Computed values

BaMgS2 (space group Pmmn) was studied in r2SCAN meta-GGA, where its transverse speed of sound in a polycrystal equals 2.741 km/s and its elastic Debye temperature equals 309.1 K.
Within EAM (force field), monoclinic CoNiCu3 (space group #8) is found to have a transverse speed of sound in a polycrystal of 2.595 km/s and an elastic Debye temperature of 382.6 K.
tetragonal Pd5Co2Sn (space group #139) was studied in r2SCAN meta-GGA, where its transverse speed of sound in a polycrystal equals 2.260 km/s and its elastic Debye temperature equals 309.2 K.
Within PET-OMAD-S+D3(BJ) (machine-learned potential), monoclinic AgCdGaTe3 (space group #9) is found to have a transverse speed of sound in a polycrystal of 1.594 km/s and an elastic Debye temperature of 171.4 K.
Within DFT (PBEsol), hexagonal ZrFe2Sb (space group #194) (remark: not the ground state) is found to have a transverse speed of sound in a polycrystal of 2.943 km/s and an elastic Debye temperature of 391.6 K.
Within DFT (PBEsol), monoclinic CsH3Zn2S2O10 (space group #12) is found to have a transverse speed of sound in a polycrystal of 2.205 km/s and an elastic Debye temperature of 311.7 K.
Within DFT (PBEsol), rhombohedral Fe6C3N2 (space group #166) (lattice fixed to that of Al6C3N2) (remark: doubtful) is found to have a transverse speed of sound in a polycrystal of 2.756 km/s and an elastic Debye temperature of 405.7 K.
Within DFT (PBEsol), cubic Ca3CdO (space group #221) (remark: doubtful) is found to have a transverse speed of sound in a polycrystal of 2.973 km/s and an elastic Debye temperature of 347.6 K.
hexagonal Zr3PtPdNiAl3 (space group #190) was studied in MACE-MPA-0 (machine-learned potential), where its transverse speed of sound in a polycrystal equals 2.322 km/s and its elastic Debye temperature equals 301.0 K.
Within DFT (PBEsol), rhombohedral NbWCo9Cu (space group #160) is found to have a transverse speed of sound in a polycrystal of 3.185 km/s and an elastic Debye temperature of 473.5 K.
rhombohedral BaAl2TiO6 (space group #146) (67% unlike-species pairs, R3 ordering) was studied in MACE-MPA-0 (machine-learned potential), where its transverse speed of sound in a polycrystal equals 3.221 km/s and its elastic Debye temperature equals 446.2 K.
triclinic ZrTi2Pt2NiGe3 (space group #1) (56% unlike-species pairs, P1 ordering) was studied in PET-OMat-S+D3(BJ) (machine-learned potential), where its transverse speed of sound in a polycrystal equals 2.721 km/s and its elastic Debye temperature equals 351.6 K.